## wurtzite BeSe, +3% biaxial (0001) strain at constant perpendicular cell length
DFT (PBE) results
strain energy E$_s$: 21.82 meV atom⁻¹
average in-plane normal stress (+ tensile, − compressive): 4.329 GPa

## Cu5FeSe6 in P3m1, +1.5% biaxial strain in the (0001) plane
PET-OMat-S (machine-learned potential) results
strain energy E$_s$: 2.881 meV atom⁻¹
average in-plane normal stress (+ tensile, − compressive): 1.539 GPa

## ScZnInO$_4$ in #160, -2.4% axial strain in the [11$\bar{2}$0] direction
SevenNet-l3i5+D3(BJ) (machine-learned potential) results
strain energy E$_s$: 3.162 meV atom⁻¹
σ (uniaxial, tension positive): -3.309 GPa

## Ag$_5$As in #155, (0001) biaxial strain, ε = -0.8%
PET-OMAD-S (machine-learned potential) results
strain energy E$_s$: 1.068 meV atom⁻¹
average in-plane normal stress (+ tensile, − compressive): -1.480 GPa

## LaYAl$_2$O$_6$ in #155, -1% axial strain in the [0001] direction
DFT (PBE) results
strain energy E$_s$: 1.166 meV atom⁻¹
σ (uniaxial, tension positive): -3.349 GPa

## PdAuSn2 in P-3m1, +1.5% uniaxial strain along [0001], other dimensions held
PET-OMat-S (machine-learned potential) results
strain energy E$_s$: 1.832 meV atom⁻¹
σ (uniaxial, tension positive): 1.705 GPa

## HfTiO4 in Pmn21, +2.25% biaxial strain in the (001) plane, other dimensions held
DFT (PBE) results
strain energy E$_s$: 15.25 meV atom⁻¹
average in-plane normal stress (+ tensile, − compressive): 5.409 GPa

## ordered GaAs$_{0.5}$Sb$_{0.5}$ in #26, +1% axial strain in the [100] direction
DFT (PBE) results
strain energy E$_s$: 0.625 meV atom⁻¹
σ (uniaxial, tension positive): 0.809 GPa

## ordered Hf$_{0.4}$Ti$_{0.6}$N in #71, (010) biaxial strain, ε = -1.5%
PET-OMAD-S (machine-learned potential) results
strain energy E$_s$: 9.231 meV atom⁻¹
average in-plane normal stress (+ tensile, − compressive): -10.08 GPa

## Ta2NbN3 in P-6, -2.25% biaxial strain in the (10-10) plane, other dimensions held
SevenNet-l3i5 (machine-learned potential) results
strain energy E$_s$: 23.30 meV atom⁻¹
average in-plane normal stress (+ tensile, − compressive): -14.66 GPa

## InGa5SbAs5 in P3m1, +1% biaxial strain in the (0001) plane
PET-MAD-S 1.6+D3(BJ) (machine-learned potential) results
strain energy E$_s$: 2.016 meV atom⁻¹
average in-plane normal stress (+ tensile, − compressive): 1.308 GPa

## Fe$_2$Rh$_3$In in #164, (11$\bar{2}$0) biaxial strain, ε = +1%
PET-OMat-S (machine-learned potential) results
strain energy E$_s$: 2.394 meV atom⁻¹
average in-plane normal stress (+ tensile, − compressive): 2.539 GPa